the gas-phase dissociative electron attachment e⁻ + ZnMeBr → ZnBr⁻ + CH3 was studied in r2SCAN-D4//ωB97X-D3(BJ) (remark: not checked against measurements), where its 0 K thermochemical limit for the reaction equals 0.82 eV.

dissociative electron capture by gaseous BeCl2 to give BeCl⁻ and atomic chlorine was studied in B2GP-PLYP-D3(BJ)//ωB97X-D3(BJ) (remark: not checked against measurements), where its 0 K thermochemical limit for the reaction equals 4.40 eV.

Within r2SCAN-D4//ωB97X-D3(BJ), the gas-phase dissociative electron attachment e⁻ + SnH(NMe2)2 → SnH(NMe2) + NMe2⁻ (remark: not checked against measurements) is found to have a 0 K thermochemical limit for the reaction of 0.60 eV.

the electron-impact fragmentation of SeCl2 gas into the cation SeCl⁺ and the atomic anion Cl⁻ was studied in B2GP-PLYP-D3(BJ)//ωB97X-D3(BJ) (remark: not checked against measurements), where its 0 K thermochemical limit for the reaction equals 8.16 eV.

the dissociative (e,2e) ionization of gas-phase Rh(CO) to Rh⁺ and neutral CO was studied in ωB97M-V//ωB97X-D3(BJ) (remark: not checked against measurements; an atom's spin-orbit lowering may be too small), where its 0 K thermochemical limit for the reaction equals 9.26 eV.

the gas-phase dissociative electron attachment e⁻ + CF3COMe → CH3C(O)CF2⁻ + F (parent molecule: 1,1,1-trifluoroacetone) was studied in PBE0-D3(BJ)//ωB97X-D3(BJ) (remark: not checked against measurements), where its 0 K thermochemical limit for the reaction equals 3.28 eV.

the gas-phase electron-impact dissociative ionization e + Mo(CO)3(NH3) → Mo(CO)3⁺ + NH3 + 2e was studied in PBE0-D3(BJ)//ωB97X-D3(BJ) (remark: not checked against measurements), where its 0 K thermochemical limit for the reaction equals 9.37 eV.

Within B2GP-PLYP-D3(BJ)//ωB97X-D3(BJ), the gas-phase dissociative electron attachment e⁻ + MnMe(CO)4 → MnMe(CO)3⁻ + CO (remark: not checked against measurements; the double hybrid and the other functionals disagree; spin-contaminated) is found to have a 0 K thermochemical limit for the reaction of 1.00 eV.

Within B2GP-PLYP-D3(BJ)//ωB97X-D3(BJ), the reaction Ge(O)H(g) + e⁻ → GeO⁺(g) + H(g) + 2e⁻ (remark: not checked against measurements) is found to have a 0 K thermochemical limit for the reaction of 11.40 eV.

Within ωB97M-V//ωB97X-D3(BJ), the ion-pair process e⁻ + CF3CF2CHF2 → [C2F5]⁻ + [CHF2]⁺ + e⁻ (gas phase) (parent molecule: 1,1,1,2,2,3,3-heptafluoropropane) (remark: not checked against measurements) is found to have a 0 K thermochemical limit for the reaction of 10.59 eV.

Within B2GP-PLYP-D3(BJ)//ωB97X-D3(BJ), the gas-phase dissociative electron attachment e⁻ + MeC≡CMe → CH3CCCH2 + H⁻ (parent molecule: 2-butyne) (remark: not checked against measurements) is found to have a 0 K thermochemical limit for the reaction of 3.27 eV.

Within B2GP-PLYP-D3(BJ)//ωB97X-D3(BJ), the reaction NFBr(g) + e⁻ → NF⁺(g) + Br(g) + 2e⁻ (remark: not checked against measurements) is found to have a 0 K thermochemical limit for the reaction of 13.64 eV.

Within B2GP-PLYP-D3(BJ)//ωB97X-D3(BJ), the electron-impact fragmentation of SiHClI gas into the cation SiClI⁺ and the atomic anion H⁻ (remark: not checked against measurements) is found to have a 0 K thermochemical limit for the reaction of 10.51 eV.

dissociative electron capture by gaseous WF4Cl2 to give WF4Cl⁻ and atomic chlorine was studied in ωB97M-V//ωB97X-D3(BJ) (remark: not checked against measurements; far from the other functionals), where its 0 K thermochemical limit for the reaction equals 0.07 eV.

Within PBE0-D3(BJ)//ωB97X-D3(BJ), the gas-phase dissociative ionization e⁻ + AsHEt → AsH + C2H5⁺ + 2 e⁻ (remark: not checked against measurements) is found to have a 0 K thermochemical limit for the reaction of 10.54 eV.

Within PBE0-D3(BJ)//ωB97X-D3(BJ), the gas-phase DEA reaction TaCl5(CO) + e⁻ → TaCl4(CO) + Cl⁻ (remark: not checked against measurements) is found to have a 0 K thermochemical limit for the reaction of -0.11 eV.

the gas-phase dissociative ionization e⁻ + BMeBr2 → BMeBr⁺ + Br + 2 e⁻ was studied in B2GP-PLYP-D3(BJ)//ωB97X-D3(BJ) (remark: not checked against measurements), where its 0 K thermochemical limit for the reaction equals 10.92 eV.

Within r2SCAN-D4//ωB97X-D3(BJ), the gas-phase ion-pair dissociation e⁻ + AsH(SiH3) → As(SiH3)⁺ (rearranged) + H⁻ + e⁻ (remark: not checked against measurements) is found to have a 0 K thermochemical limit for the reaction of 10.55 eV.

Within r2SCAN-D4//ωB97X-D3(BJ), the gas-phase ion-pair formation e⁻ + InMe(dmp) → InMe⁻ + dmp⁺ (rearranged) + e⁻ (dmp: 3-dimethylaminopropyl) (remark: not checked against measurements) is found to have a 0 K thermochemical limit for the reaction of 6.33 eV.

Within CCSD(T)//ωB97X-D3(BJ), the gas-phase electron-impact dissociative ionization e + NbO(NH2)3 → NbO(NH2)2⁺ + NH2 + 2e (remark: not checked against measurements; some of this molecule's thresholds have a large triples correction; a structure keeps a stray imaginary mode) is found to have a 0 K thermochemical limit for the reaction of 11.03 eV.

the gas-phase EI fragmentation pathway TaO2H + e⁻ → TaO2 + H⁺ + 2e⁻ was studied in B2GP-PLYP-D3(BJ)//ωB97X-D3(BJ) (remark: not checked against measurements), where its 0 K thermochemical limit for the reaction equals 16.51 eV.

Within B2GP-PLYP-D3(BJ)//ωB97X-D3(BJ), the gas-phase dissociative electron attachment e⁻ + Ta(NtBu)Cl → Ta(NtBu) + Cl⁻ (remark: not checked against measurements) is found to have a 0 K thermochemical limit for the reaction of 1.00 eV.

the gas-phase dissociative ionization e⁻ + AlFBr2 → AlBr2 + F⁺ + 2 e⁻ was studied in B2GP-PLYP-D3(BJ)//ωB97X-D3(BJ) (remark: not checked against measurements), where its 0 K thermochemical limit for the reaction equals 23.84 eV.

the gas-phase DEA reaction RhHF2 + e⁻ → RhHF + F⁻ was studied in B2GP-PLYP-D3(BJ)//ωB97X-D3(BJ) (remark: not checked against measurements), where its 0 K thermochemical limit for the reaction equals 0.50 eV.

the gas-phase dissociative ionization e⁻ + SnMe(OMe)2 → SnMe(OMe)⁺ + OCH3 + 2 e⁻ was studied in PBE0-D3(BJ)//ωB97X-D3(BJ) (remark: not checked against measurements), where its 0 K thermochemical limit for the reaction equals 9.69 eV.

the gas-phase dissociative electron attachment e⁻ + Ti(OMe)4 → Ti(OMe)3 + OCH3⁻ was studied in r2SCAN-D4//ωB97X-D3(BJ) (remark: not checked against measurements), where its 0 K thermochemical limit for the reaction equals 2.66 eV.

the gas-phase dissociative ionization e⁻ + SiMe3(iPr) → SiMe2(iPr)⁺ + CH3 + 2 e⁻ was studied in CCSD(T)//ωB97X-D3(BJ) (remark: not checked against measurements), where its 0 K thermochemical limit for the reaction equals 10.09 eV.

Within B2GP-PLYP-D3(BJ)//ωB97X-D3(BJ), NCO⁻ formation via Si atom loss upon electron attachment to gas-phase Si(NCO) (remark: not checked against measurements) is found to have a 0 K thermochemical limit for the reaction of 1.17 eV.

Within r2SCAN-D4//ωB97X-D3(BJ), the gas-phase dissociative ionization e⁻ + YCl3(CO) → YCl2(CO) + Cl⁺ + 2 e⁻ (remark: not checked against measurements) is found to have a 0 K thermochemical limit for the reaction of 17.88 eV.

Within CCSD(T)//ωB97X-D3(BJ), the gas-phase dissociative ionization e⁻ + In(SiH3)3 → In(SiH3)2⁺ + SiH3 + 2 e⁻ (remark: not checked against measurements) is found to have a 0 K thermochemical limit for the reaction of 8.62 eV.

the gas-phase dissociative electron attachment e⁻ + AsH(tBu) → AsH + tBu⁻ was studied in CCSD(T)//ωB97X-D3(BJ) (remark: not checked against measurements), where its 0 K thermochemical limit for the reaction equals 2.23 eV.

Within PBE0-D3(BJ)//ωB97X-D3(BJ), the gas-phase EI fragmentation pathway RuH(PF3)3 + e⁻ → Ru(PF3)3 + H⁺ + 2e⁻ (remark: not checked against measurements; a ground state's spin is unsure) is found to have a 0 K thermochemical limit for the reaction of 16.40 eV.